First-principles data

Compound; Space group; Case; Method; Calculated energy band gap [eV]
Mg2GaAl2InO8; Cm; -; BEEF-vdW; 2.75
IrPTe; P2₁3; (001)-oriented surface, slab thickness = 9.0 Å; HISS; 0.99
LaPtPdAl2; P4/nmm; (100) surface, 8.7 Å film; HSE12s; 0.00
InAlPSb; P3m1; (11-20) surface, 4.2 Å film; HISS; 2.45
La3Ru2Cu4; C2/m; (010) surface, 6.3 Å film; r2SCAN; 0.00
Ca₃Ni₄In₄; -; (001) surface slab, ~8 Å thick, indexed on the ordered crystal's axes, outermost In replaced by Tl; r2SCAN; 0.00
Rh₃Co₇; Amm2; -; HISS; 0.00
Sc3PtGa2Al3; P-62m; -; PBEsol; 0.00
Au₂Al; -; (110) surface slab, roughly 10 Å in thickness, outermost Au sites occupied by Cu; PBEsol; 0.00
MgCu₂Zn₄; R3̄m; (0001)-oriented surface, slab thickness = 12.4 Å; r2SCAN; 0.00
BaMoF6; R-3m; (11-20) surface, 3.7 Å film; BEEF-vdW; 0.38
Au3TaSeS3; R3m; -; HSE06; 1.32